Ca2PdCuP2 [P-6m2, no. 187]
functional: HISS
calculated Eg: 0.00 eV

TlCdAsCl6 [P312, no. 149], on the lattice of TlCdSbCl6
functional: DD-PBE0
calculated Eg: 4.88 eV

In2S3 [Imm2], +1% uniaxial strain along [100]
functional: r2SCAN
calculated Eg: 1.26 eV
experimental value: unstrained In2S3 (I41/amd): band gap 2.1 eV

InMnSn [P4/nmm, no. 129]
functional: BEEF-vdW
calculated Eg: 0.00 eV

Mg6SSe2Te3 [Pm]
functional: PBE0
calculated Eg: 3.45 eV

dialuminum tritelluride [R-3m, no. 166]
functional: HSE06
calculated Eg: 0.00 eV
experimental value: Al2Te3 (phase not stated): band gap 2.5 eV

Ti2Mg [Cmcm, no. 63], on the lattice of Ti2In
functional: PBEsol
calculated Eg: 0.00 eV

1T-platinum disulphide [P-3m1, no. 164], +2.25% shear strain between [1-100] and [0001]
functional: PBEsol0
calculated Eg: 1.89 eV
experimental value: unstrained PtS2 (P-3m1): band gap 0.95 eV (layer-type structure)

In5C3N [P63mc, no. 186]
functional: r2SCAN
calculated Eg: 0.00 eV

TlGeSbI6 [P312, no. 149]
functional: r²SCAN+SOC
calculated Eg: 1.52 eV

Na4BrCl3 [Pm-3m, no. 221]
functional: HSE06
calculated Eg: 6.10 eV

CrCu3 [Fm-3m]
functional: LDA
remark: not the ground state
calculated Eg: 0.00 eV

SrAl2P2 [R-3m]
functional: OFR2
calculated Eg: 0.22 eV

RhCuAg4 [Pmmm]
functional: HSE06
calculated Eg: 0.00 eV

Y2Sc2CSn2 [I4/mmm]
functional: HSE06
calculated Eg: 0.00 eV

CaMgAgAuGa [C2221, no. 20]
functional: WC
calculated Eg: 0.00 eV